PBEsol predicts that YTaO4 (Cmmm) has a polycrystalline shear wave velocity of 3.374 km/s and a Debye characteristic temperature from elastic data of 476.3 K.

PET-OMat-S (machine-learned potential) gives orthorhombic In$_{3}$GaAs$_{3}$Bi (Amm2) a bulk modulus of 42 GPa.

MACE-MPA-0 (machine-learned potential) predicts that tetragonal SiGe (I-4m2) has a wavenumber of the lowest-lying optical phonon at the Brillouin zone centre (negative if imaginary) of 93.15 cm⁻¹.

PBE predicts that CaMnSe2 (I41/amd) has a largest on-site spin moment of 4.332 μB.

r2SCAN+SOC gives orthorhombic Sn$_{7}$Si$_{3}$ (tin silicide) (Imm2) a theoretical band gap of 0.00 eV.

PET-OMat-S (machine-learned potential) gives tetragonal Ir-Cu-Al compound IrCuAl$_{2}$ (P4/mmm) (-2% isotropic strain within the (100) plane) (remark: without LO-TO splitting) a highest Γ-point phonon frequency of 369 cm⁻¹.

PBE predicts that rhombohedral ScGaN$_{2}$ (scandium gallium nitride) (R-3m) has a wavenumber of the lowest-lying optical phonon at the Brillouin zone centre (negative if imaginary) of 56.56 cm⁻¹.

RPBE predicts that ZnCdW2O6 (R32) (-4.5% biaxial strain in the (0001) plane) has a N(E) within ~0.2 eV of E$_{F}$ of 0.479 states/eV per atom.

PBE gives double perovskite Cs$_{2}$NaYCl$_{6}$ a bulk modulus of 18 GPa.

SevenNet-l3i5 (machine-learned potential) gives orthorhombic FeNiB$_{2}$ (iron nickel boride) (Pmc2$_{1}$) (under uniaxial strain of -2.25% in the [100] direction) an energy difference ΔE with respect to the unstrained lattice of 2.268 meV atom⁻¹ and an axial stress under uniaxial loading (tensile positive) of -3.898 GPa.

PBE gives tetragonal ScGaAl$_{2}$N$_{4}$ (scandium gallium aluminum nitride) (P-42m) (+0.8% isotropic strain within the (001) plane) a theoretical band gap of 2.78 eV.

GW (G0W0 from PBE) gives monoclinic TiCl$_{4}$ (titanium chloride) (P2/c) (keeping the HfCl$_{4}$ lattice) a theoretical band gap of 4.85 eV.

PBEsol predicts that monoclinic PtCo$_{2}$NiB$_{4}$ (platinum cobalt nickel boride) (Pm) (-1.5% isotropic strain within the (100) plane) has a volume of 8.3 Å³ per atom.

MACE-MPA-0 (machine-learned potential) gives tetragonal Mn-Fe-Pt-Pd compound MnFePtPd (P4mm) (remark: not the ground state) a shear modulus (VRH average) of 71.50 GPa, a VRH-averaged elastic modulus E of 188.1 GPa, a stiffness matrix element C11 of 247.6 GPa, a stiffness matrix element C12 of 93.44 GPa, a stiffness matrix element C13 of 153.1 GPa and a stiffness matrix element C33 of 253.2 GPa.

PBEsol gives hexagonal Ta$_{4}$VN$_{5}$ (tantalum vanadium nitride) (P-6m2) (+1.6% isotropic strain within the (0001) plane) a N(E) within ~0.2 eV of E$_{F}$ of 0.083 states/eV per atom, an energy difference ΔE with respect to the unstrained lattice of 12.61 meV atom⁻¹ and a half-trace of the in-plane stress tensor (compression negative) of 12.16 GPa.

PBEsol gives half-Heusler MgAuSn (F-43m) a crystallographic density D$_{x}$ of 8.550 g/cc, a mean nearest-neighbour (NN) spacing of 2.778 Å, a cell parameter a of 6.416 Å and an average distance from the Au site to its 8 nearest neighbors of 2.778 Å. In experiments on it, a = 6.41 Å (filled zinc blende type).